First-principles data

Task: estimate the DFT-r2SCAN result for BeAl$_{2}$SiO$_{6}$ [I4$_{1}$/amd] (temperature: 300).
Answer: c-axis κ$_{lat}$ at room temperature from first-principles Boltzmann transport (r²SCAN) 25.43 W/mK

Task: estimate the DFT-r2SCAN result for Cs$_{4}$NbInP$_{4}$ [I222] (temperature: 300).
Answer: c-axis κ$_{lat}$ at room temperature from first-principles Boltzmann transport (r²SCAN) 0.95 W/mK

Q: What does DFT-r2SCAN give for antifluorite Mg2Ge [Fm-3m] (temperature: 300)?
A: The c-axis κ$_{lat}$ at room temperature from first-principles Boltzmann transport (r²SCAN) is 10.22 W/mK.
As measured, it has a thermal conductivity of 6.6 W/(m K) (antifluorite, lattice part).

Task: estimate the DFT-r2SCAN result for ThRu2Os2As10P2 [C2/m] (temperature: 300).
Answer: c-axis κ$_{lat}$ at room temperature from first-principles Boltzmann transport (r²SCAN) 5.19 W/mK

Q: What does DFT-r2SCAN give for Sc$_{3}$Al$_{5}$O$_{12}$ [R3] (temperature: 300)?
A: The c-axis κ$_{lat}$ at room temperature from first-principles Boltzmann transport (r²SCAN) is 12.08 W/mK.

Task: estimate the DFT-r2SCAN result for AlBN$_{2}$ [P-4m2] (temperature: 300, grain: 20).
Answer: c-axis κ$_{lat}$ at room temperature from first-principles Boltzmann transport (r²SCAN) 76.75 W/mK

Task: estimate the DFT-r2SCAN result for Y$_{5}$NbMo$_{2}$O$_{16}$ [P2/c] (temperature: 300).
Answer: c-axis κ$_{lat}$ at room temperature from first-principles Boltzmann transport (r²SCAN) 2.64 W/mK

Q: What does DFT-r2SCAN give for LaAsO$_{4}$ [I4$_{1}$/amd] (temperature: 300)?
A: The c-axis κ$_{lat}$ at room temperature from first-principles Boltzmann transport (r²SCAN) is 11.78 W/mK.

Q: What does r2SCAN+rVV10 give for ZnBe$_{2}$Se$_{3}$ [Imm2] (temperature: 300, grain: 20)?
A: The c-axis κ$_{lat}$ at room temperature from first-principles Boltzmann transport (r²SCAN) is 23.33 W/mK.

Task: estimate the DFT-r2SCAN result for CuAl$_{5}$S$_{8}$ [F-43m] (temperature: 300).
Answer: c-axis κ$_{lat}$ at room temperature from first-principles Boltzmann transport (r²SCAN) 7.90 W/mK

Task: estimate the DFT-r2SCAN result for KCuGeS$_{3}$ [C2/c] (temperature: 300).
Answer: c-axis κ$_{lat}$ at room temperature from first-principles Boltzmann transport (r²SCAN) 0.51 W/mK

Q: What does DFT-r2SCAN give for BaThP$_{2}$ [R-3m] (temperature: 300)?
A: The c-axis κ$_{lat}$ at room temperature from first-principles Boltzmann transport (r²SCAN) is 5.75 W/mK.

Task: estimate the DFT-r2SCAN result for ScGa3N4 [P63mc] (temperature: 300).
Answer: c-axis κ$_{lat}$ at room temperature from first-principles Boltzmann transport (r²SCAN) 62.11 W/mK

Task: estimate the DFT-r2SCAN result for ZrSn2O6 [P42/mnm] (temperature: 300).
Answer: c-axis κ$_{lat}$ at room temperature from first-principles Boltzmann transport (r²SCAN) 29.67 W/mK

Task: estimate the DFT-r2SCAN result for Ge$_{7}$SiO$_{16}$ [Immm] (temperature: 300).
Answer: c-axis κ$_{lat}$ at room temperature from first-principles Boltzmann transport (r²SCAN) 36.02 W/mK

Task: estimate the r2SCAN+rVV10 result for RbSr10SnSb9 [Iba2] (temperature: 300).
Answer: c-axis κ$_{lat}$ at room temperature from first-principles Boltzmann transport (r²SCAN) 0.42 W/mK